Computed values

HSE06 gives CaRh2S6 (P-31m) a cell volume per atom of 18.8 Å3/atom.